When CuAl2-type FeSn2 (double counting: fixed, kelvin: 600) is calculated with r2SCAN+DMFT at 600 K with a fixed double counting, the resistivity's change with a tenth of the assumed scattering rate is 14 % and the paramagnet's electronic thermal conductivity at 600 K by DMFT is 10.6 W/(m K).
We ran r2SCAN+DMFT at 600 K on LiNiO2 in C2/m and found that its resistivity's change with a tenth of the assumed scattering rate is 37 % and its paramagnet's electronic thermal conductivity at 600 K by DMFT is 1.8 W/(m K).
When Mn3Ru13 in Amm2 is calculated with r2SCAN+DMFT at 600 K with a fixed double counting, the resistivity's change with a tenth of the assumed scattering rate is 36 %, the paramagnet's power factor at 600 K by DMFT is 1.3 μW/(cm K²) and the paramagnet's electronic thermal conductivity at 600 K by DMFT is 67.7 W/(m K).
When Mn2Fe7 in P-3m1 is calculated with r2SCAN+DMFT at 600 K with a fixed double counting, the resistivity's change with a tenth of the assumed scattering rate is 7 %, the paramagnet's power factor at 600 K by DMFT is 0.0 μW/(cm K²) and the paramagnet's electronic thermal conductivity at 600 K by DMFT is 16.4 W/(m K).
We ran r2SCAN+DMFT at 600 K with a fixed double counting on HoTiFe8Co3 in Imm2 and found that its resistivity's change with a tenth of the assumed scattering rate is 6 % and its paramagnet's electronic thermal conductivity at 600 K by DMFT is 14.8 W/(m K).
We ran r2SCAN+DMFT at 600 K on Ca2IrO4 in P-62m and found that its resistivity's change with a tenth of the assumed scattering rate is 18 % and its paramagnet's electronic thermal conductivity at 600 K by DMFT is 0.4 W/(m K).
We ran r2SCAN+DMFT at 600 K on InIrO4 in P2/c (double counting: following, bands: r2scan, kelvin: 600) and found that its resistivity's change with a tenth of the assumed scattering rate is 45 % and its paramagnet's electronic thermal conductivity at 600 K by DMFT is 6.6 W/(m K).
When GdCo2B2 in I4/mmm is calculated with r2SCAN+DMFT at 600 K with a fixed double counting, the resistivity's change with a tenth of the assumed scattering rate is 89 %.
When La4Re6O19 in I23 is calculated with r2SCAN+DMFT at 600 K, the resistivity's change with a tenth of the assumed scattering rate is 77 %.
We ran r2SCAN+DMFT at 600 K with a fixed double counting on Fe2CoAl in Pmmm (double counting: fixed, bands: r2scan, kelvin: 600) and found that its resistivity's change with a tenth of the assumed scattering rate is 15 %, its paramagnet's power factor at 600 K by DMFT is 0.0 μW/(cm K²) and its paramagnet's electronic thermal conductivity at 600 K by DMFT is 11.5 W/(m K).
When Y2Co17 in R-3m is calculated with r2SCAN+DMFT at 600 K with a fixed double counting, the resistivity's change with a tenth of the assumed scattering rate is 18 % and the paramagnet's electronic thermal conductivity at 600 K by DMFT is 21.1 W/(m K).
When VFe4Co in P3m1 (double counting: fixed, bands: r2scan, kelvin: 600) is calculated with r2SCAN+DMFT at 600 K with a fixed double counting, the resistivity's change with a tenth of the assumed scattering rate is 13 %, the paramagnet's power factor at 600 K by DMFT is 2.6 μW/(cm K²) and the paramagnet's electronic thermal conductivity at 600 K by DMFT is 18.4 W/(m K).